First-principles data

CuAgSiSSe2 [P21]
functional: r2SCAN meta-GGA
formation energy: -0.4 eV per atom

Sc3IrGa5 [P-62m]
functional: r2SCAN meta-GGA
formation energy: -0.8 eV per atom

ZnIn2Se4 [P3m1]
functional: rVV10
formation energy: -0.5 eV per atom

Ba2MnO3 [C2/c]
functional: HSE06 hybrid DFT
remark: not the ground state
formation energy: -2.4 eV per atom

AgSi2Bi2As [Cc]
functional: PET-OMAD-S (machine-learned potential)
formation energy: 0.3 eV per atom

Sb3As [R-3m]
functional: SCAN
formation energy: 0.0 eV per atom

RbKAuBr4 [Pmmm]
functional: rSCAN
formation energy: -1.3 eV per atom

HfCoAl2 [Cmcm]
functional: MACE-MPA-0 (machine-learned potential)
formation energy: -0.6 eV per atom

RbLaSe2 [R-3m]
functional: r2SCAN+D3(BJ)
formation energy: -2.1 eV per atom

Ca2NiCuSn4 [Amm2]
functional: r2SCAN+rVV10
formation energy: -0.5 eV per atom

Cu2InGaS4 [I-42m]
functional: PET-OMat-S (machine-learned potential)
formation energy: -0.5 eV per atom

InZr5N4 [C2/m]
functional: PET-MAD-S 1.6 (machine-learned potential)
formation energy: -1.1 eV per atom

InNiO3 [Pnma]
functional: HSE06 hybrid DFT
remark: doubtful: it includes the strain energy of another functional's geometry
formation energy: -1.2 eV per atom

AgNCO [R-3]
functional: BEEF-vdW
formation energy: 0.3 eV per atom

Na2LiRh3S6 [R-3]
functional: r2SCAN+rVV10
remark: doubtful: it includes the strain energy of another functional's geometry
formation energy: -1.0 eV per atom

NiCu [I41/amd]
functional: AM05
remark: doubtful: it includes the strain energy of another functional's geometry
formation energy: 0.0 eV per atom

AuBi2F12 [P-1]
functional: r2SCAN+D3(BJ)
formation energy: -1.8 eV per atom

SrCaGe4O10 [P1]
functional: DFT (PBEsol)
formation energy: -2.2 eV per atom

Pt2ZnGa2 [P4/mbm]
functional: HSE06 hybrid DFT
remark: doubtful: it includes the strain energy of another functional's geometry
formation energy: -0.6 eV per atom

Sc2PdCu2 [P4/mbm]
functional: DFT (PBEsol)
formation energy: -0.4 eV per atom

BaCuAlSi2 [I-4m2]
functional: HSE06 hybrid DFT
remark: doubtful: it includes the strain energy of another functional's geometry
formation energy: -0.3 eV per atom

Sr3CaSn2O8 [Amm2]
functional: DFT (PBEsol)
formation energy: -2.5 eV per atom

Nb2Co5Ir [I4/mmm]
functional: DFT (PBEsol)
formation energy: -0.3 eV per atom

Ta4AlB10 [P6/mmm]
functional: r2SCAN meta-GGA
formation energy: -0.6 eV per atom

ScMoCr4 [F-43m]
functional: DFT-LDA
formation energy: 0.0 eV per atom

Zr3C2N [P-3m1]
functional: MACE-MPA-0 (machine-learned potential)
formation energy: -1.2 eV per atom

ZnO (zinc(II) oxide) [Pbca]
functional: MACE-MPA-0 (machine-learned potential)
formation energy: -1.5 eV per atom
experimental value: ZnO (P63mc): formation enthalpy = -1.8048 eV/atom (298.15 K)

HfTiIr4Ga2 [Cmmm]
functional: SOGGA
formation energy: -0.8 eV per atom

Hf2Mo2C3 [C2/m]
functional: HSE06 hybrid DFT
remark: doubtful: it includes the strain energy of another functional's geometry
formation energy: -0.6 eV per atom

LuAlHF5 [I4mm]
functional: r2SCAN+D4
remark: doubtful: it includes the strain energy of another functional's geometry
formation energy: -3.5 eV per atom

Li2CaAg2P2 [R-3m]
functional: AM05
remark: doubtful: it includes the strain energy of another functional's geometry
formation energy: -0.6 eV per atom

Ti6Si2C [P-62m]
functional: MS-PBEl
formation energy: -0.6 eV per atom